Simulation summary

| crystal | space group | theory | remark | result |
|---|---|---|---|---|
| monoclinic erbium(III) chloride (ErCl3) | C2/m | HSE06 | 4f levels left out | theoretical smallest valence-to-conduction band separation at the same k-point 6.42 eV |
| Pb2TiSiO6 | Pmn21 | HSE06 | - | theoretical smallest valence-to-conduction band separation at the same k-point 4.48 eV |
| orthorhombic RbLiCl2 | Cmcm | HSE06 | - | theoretical smallest valence-to-conduction band separation at the same k-point 6.55 eV |
| monoclinic GeSi2O6 | C2 | r²SCAN0 | - | theoretical smallest valence-to-conduction band separation at the same k-point 8.35 eV; D_calc 3.23 g/cm^3; formation energy with respect to competing phases 26 meV atom⁻¹ |
| monoclinic RhTeI | C2/m | HSE06 | - | theoretical smallest valence-to-conduction band separation at the same k-point 1.34 eV; theoretical SOC-corrected band gap 0.86 eV |
| FeO | I-4m2 | r²SCAN+U | - | theoretical smallest valence-to-conduction band separation at the same k-point 0.55 eV |
| cubic lithium sulphide | - | HSE06 | - | theoretical smallest valence-to-conduction band separation at the same k-point 5.35 eV |
| orthorhombic CsCuO | Cmcm | HSE06 | - | theoretical smallest valence-to-conduction band separation at the same k-point 2.26 eV |
| monoclinic RbAuBr3Cl | P2_1 | HSE06 | - | theoretical smallest valence-to-conduction band separation at the same k-point 2.54 eV |
| tetragonal LiSc2Cl6 | P4_2/mnm | r²SCAN | - | theoretical smallest valence-to-conduction band separation at the same k-point 0.59 eV |
| cubic K2LiInF6 | Fm-3m | PBE0 | - | theoretical smallest valence-to-conduction band separation at the same k-point 8.58 eV; D_calc 3.67 g/cm^3; formation energy with respect to competing phases 3 meV atom⁻¹ |
| orthorhombic dicalcium ruthenate (Ca2RuO4) | Pbca | HSE06 | - | theoretical smallest valence-to-conduction band separation at the same k-point 2.08 eV |
| monoclinic nitrogen dioxide (NO2) | P2_1/m | HSE06 | - | theoretical smallest valence-to-conduction band separation at the same k-point 3.29 eV |
| orthorhombic CsNaPt | Pnma | PBE | - | theoretical smallest valence-to-conduction band separation at the same k-point 1.08 eV |
| Fe(CN)2 | C2/m | r²SCAN | - | theoretical smallest valence-to-conduction band separation at the same k-point 0.67 eV |
| monoclinic NaAg4S2I | Cm | HSE06 | - | theoretical smallest valence-to-conduction band separation at the same k-point 1.77 eV |
| natisite-type lithium titanium silicate | - | HSE06 | - | theoretical smallest valence-to-conduction band separation at the same k-point 5.62 eV |
| tetragonal sodium gallate (NaGaO2) | I-42d | r²SCAN | - | theoretical smallest valence-to-conduction band separation at the same k-point 3.45 eV |
| hexagonal HoBS3 | P6_3/m | HSE06 | 4f levels left out | theoretical smallest valence-to-conduction band separation at the same k-point 2.91 eV |
| monoclinic Cu2GaAlSe4 | Pc | HSE06 | - | theoretical smallest valence-to-conduction band separation at the same k-point 1.69 eV |
| triclinic CsAs3O4Cl2 | P1 | r²SCANh | - | theoretical smallest valence-to-conduction band separation at the same k-point 4.99 eV; D_calc 3.34 g/cm^3 |
| tetragonal KAgS | P4/nmm | HSEsol | - | theoretical smallest valence-to-conduction band separation at the same k-point 1.63 eV; D_calc 4.34 g/cm^3; formation energy with respect to competing phases 34 meV atom⁻¹ |
| tetragonal KInS2 | I4/mcm | HSEsol | - | theoretical smallest valence-to-conduction band separation at the same k-point 3.26 eV; D_calc 3.66 g/cm^3; formation energy with respect to competing phases 25 meV atom⁻¹ |
| orthorhombic potassium hexafluoroiodate (KIF6) | Pmn2_1 | HSE06 | - | theoretical smallest valence-to-conduction band separation at the same k-point 6.02 eV |